DFT results

oxygen vacancy with 2 incorporated hydrogen atoms near the interface of amorphous HfO₂ on amorphous InGa₃Zn₂O₈, distance from interface 1 into the amorphous InGa₃Zn₂O₈: 0.7 Å
functional: HISS
remark: one site in one model; not checked against measurements
energy released on binding 2 free H atoms at constant charge 0: 3.99 eV

gas-phase reaction TaCl5(PH3) → TaCl5 + PH3
functional: a collision-limit estimate on PBE0-D3(BJ)
remark: not checked against measurements
log10 of an upper bound on the high-pressure rate constant in s⁻¹ at 200 °C: 9.7
log10 of an upper bound on the high-pressure rate constant in s⁻¹ at 300 °C: 10.9
log10 of an upper bound on the high-pressure rate constant in s⁻¹ at 400 °C: 11.8